## GeNb2 [I4/mcm, tetragonal], Ti_Nb defect, substitution level 1/16
r²SCAN results
density of states N(E) averaged over approximately E_F ± 0.4 eV: 0.676 states/eV per atom

## BaGe3Pd, thin (100)-oriented layer, approx. thickness 9 Å, Ni instead of the outermost Pd
GGA-PBEsol results
remark: doubtful
density of states N(E) averaged over approximately E_F ± 0.2 eV: 0.470 states/eV per atom